DFT results

At the DFT (PBEsol) level, a superlattice of alternating (111) layers of perovskite BaTiO₃ and BaZrO₃ (1/1 cation-layer stacking, stress-free) (remark: not checked against measurements) shows a formation energy relative to 0.5 perovskite BaTiO₃ + 0.5 perovskite BaZrO₃ of -3.2 meV per formula unit.